Simulation summary

mBEEF gives AgP3O8 [C2/m] a calculated minimum direct band gap of 3.719 eV.

HSE predicts that AlGeO3 (10-10) [P-31m] (12.6 Å film) has a calculated minimum direct band gap of 4.658 eV.

HSE predicts that Al2YbGe2 (0001) [P-3m1] (6.7 Å film) (remark: doubtful) has a calculated minimum direct band gap of 1.300 eV.

HISS gives BiMgBaH (11-20) [P3m1] (7.2 Å film) a calculated minimum direct band gap of 2.073 eV.

sX-LDA predicts that the (110) surface of Ag2TeS [Cmc21] (4.1 Å film) has a calculated minimum direct band gap of 2.231 eV.

HSE predicts that Sn2Ge3SeTe4 (100) [Imm2] (8.4 Å film) (remark: doubtful) has a calculated minimum direct band gap of 0.741 eV.

HSE12s+SOC predicts that a sheet of HfSeH2 [R-3m] (3 layers) has a calculated minimum direct band gap of 1.651 eV and a hole eff. mass (directional harmonic avg.) of 0.420 m0.

HSE predicts that LiHTe (110) [Pmc21] (11.2 Å film) has a calculated minimum direct band gap of 3.257 eV.

HSE gives LiPoO2Br (001) [P21/m] (7.2 Å film) a calculated minimum direct band gap of 2.924 eV.

GGA-PBEsol gives ZnHgMgTe3 [Cm] a calculated minimum direct band gap of 0.785 eV.

HSE gives the (100) surface of BeAg2SnS4 [I-42m] (13.1 Å film) a calculated minimum direct band gap of 1.772 eV.

r2SCAN+D3(BJ) predicts that a sheet of TeAsCl [P3m1] (2 layers) has a calculated minimum direct band gap of 0.749 eV.

vdW-DF2 predicts that In4P2AsSb (11-20) [P3m1] (4.3 Å film) has a calculated minimum direct band gap of 1.624 eV.

HISS gives ZnCd3S3Se [Cm] a calculated minimum direct band gap of 2.393 eV and a hole eff. mass (directional harmonic avg.) of 0.467 m0.

mTASK predicts that AsSe2 [C2/m] has a calculated minimum direct band gap of 1.505 eV.

HISS predicts that ZnSr2PAs [Cmc21] has a calculated minimum direct band gap of 1.624 eV and a hole eff. mass (directional harmonic avg.) of 0.367 m0.